{"formula": "InNaRb2I4", "sg": "P2/m, no. 10", "case": "In-site Tl, site fraction 1/4", "xc": "PBEsol", "substitution energy E_sub [eV]": -0.42}
{"formula": "ZrHfSe2H4", "sg": "Pm, no. 6", "xc": "HSE06", "theoretical bandgap energy [eV]": 1.00}
{"formula": "bismuth selenide", "sg": "P21/m, no. 11", "xc": "r2SCAN", "E_form [eV/atom]": -0.43, "experiment": "Bi2Se3 (R-3m): formation enthalpy = -140.2 kJ/mol (298 K)"}
{"formula": "ZnNi2Mn (100) surface", "sg": "I4/mmm, no. 139", "case": "7.5 Å thick film", "xc": "HSE12s", "remark": "doubtful: it includes the strain energy of another functional's geometry", "E_surf [J m⁻²]": 0.89}
{"formula": "Al3RuHf2", "sg": "P63/mmc, no. 194", "xc": "r2SCAN", "density of states within about 0.4 eV of the Fermi energy [states/eV per atom]": 0.674}
{"formula": "La8P3Se5", "sg": "R-3m, no. 166", "case": "neutral P on the Se site (site 3 of 3), 32-site supercell", "xc": "r2SCAN+rVV10", "density of states within about 0.4 eV of the Fermi energy [states/eV per atom]": 0.405}
{"formula": "BaPtGe3", "sg": "I4mm", "case": "Ga substituting for Ge (5-fold site), 1 in 15", "xc": "PET-OMat-S (machine-learned potential)", "substitution energy E_sub [eV]": 0.05}
{"formula": "Zr3Sn2Se8", "sg": "C2/m, no. 12", "case": "Sn-site Ga, site fraction 1/4", "xc": "PBEsol", "length of lattice vector a [angstrom]": 14.11, "lattice constant b [angstrom]": 7.577, "lattice parameter c [angstrom]": 6.639, "average distance from the dopant site to its 6 nearest neighbors [angstrom]": 2.815, "relative change in volume per atom [%]": -2.440}
{"formula": "AlIn6As5Sb2", "sg": "P1, no. 1", "case": "neutral interstitial In, 28-site supercell, all Δμ = 0 relative to the elemental phases", "xc": "r2SCAN+D3(BJ)", "remark": "doubtful", "ΔEf [eV]": 2.81}
{"formula": "zirconia", "sg": "P42/nmc, no. 137", "case": "Zr-site Pt, site fraction 1/16", "xc": "PBEsol0", "theoretical largest energy gap near the Fermi level [eV]": 4.790, "theoretical energy separation between the highest filled and lowest empty states [eV]": 4.790, "experiment": "undoped ZrO2 (tetragonal, P42/nmc): band gap = 5.8 eV"}
{"formula": "GaScRbF7", "sg": "Amm2, no. 38", "xc": "DD-r2SCANH", "theoretical bandgap energy [eV]": 10.36}
{"formula": "ordered Mg0.625Zn0.375O", "sg": "Pm, no. 6", "xc": "LDA", "remark": "doubtful: it includes the strain energy of another functional's geometry", "E_form [eV/atom]": -2.51}
{"formula": "Ni2CoV3Si3", "sg": "P3m1, no. 156", "case": "neutral Si on the Ni site (next to 1 Si and 7 V), 36-site supercell", "xc": "r2SCAN", "mean radial shift ⟨Δr⟩ of the defect's first neighbours (negative if inward) [angstrom]": 0.062, "displacement d_max of the most displaced host atom [angstrom]": 0.260}
{"formula": "MoTiW2Te8", "sg": "P3m1, no. 156", "case": "Te-site As (site 8 of 8), site fraction 1/24", "xc": "r2SCAN+rVV10", "length of lattice vector a [angstrom]": 3.583, "lattice parameter c [angstrom]": 27.95, "average distance from the dopant site to its 3 nearest neighbors [angstrom]": 2.526, "relative change in volume per atom [%]": -1.180}
{"formula": "Ti6TaIn5", "sg": "Cmmm", "case": "(010) surface, 13.1 Å film", "xc": "r2SCAN+D3(BJ)", "E_surf [J m⁻²]": 1.66}
{"formula": "Hg2SSe", "sg": "I-42d", "xc": "HSE12s", "cell volume per atom [Å³/atom]": 27.5}
{"formula": "GaZn2Co2 (100) surface", "sg": "P4/mbm, no. 127", "case": "8.8 Å thick film", "xc": "HISS", "remark": "doubtful: it includes the strain energy of another functional's geometry", "E_surf [J m⁻²]": -0.21}
{"formula": "Ba2SrMg", "sg": "P4mm", "case": "(110) surface, 12.0 Å film", "xc": "PBEsol", "WF [eV]": 2.55}
{"formula": "Pt3SeS5", "sg": "Cm, no. 8", "case": "ultrathin sheet, number of layers: 2", "xc": "r2SCAN+rVV10", "theoretical minimum direct energy gap [eV]": 1.264}
{"formula": "SbSe", "sg": "C2/m", "case": "neutral Sb vacancy, 36-atom cell", "xc": "rev-vdW-DF2", "density of states within about 0.4 eV of the Fermi energy [states/eV per atom]": 0.244}
{"formula": "BaSF", "sg": "C2/m", "case": "(100) surface, 8.8 Å film", "xc": "PBEsol", "electron affinity [eV]": 1.31}
{"formula": "RuLaSbO6 (11-20) surface", "sg": "P312, no. 149", "case": "10.5 Å thick film", "xc": "PBEsol", "electron affinity [eV]": 4.88}
{"formula": "FeCr4 (010) surface", "sg": "C2/m, no. 12", "case": "8.0 Å thick film", "xc": "PBEsol+DMFT", "largest lasting magnetic moment of any d shell in the paramagnetic regime [μ_B]": 1.427, "largest instantaneous d-shell magnetic moment [μ_B]": 2.227, "mass enhancement factor": 2.111}
{"formula": "SnPbK2As2", "sg": "P3m1, no. 156", "case": "neutral As on the Sn site, 24-site supercell", "xc": "PBEsol", "remark": "doubtful", "total magnetization of the cell [μ_B]": 0.090, "largest on-site spin moment [μ_B]": 0.016}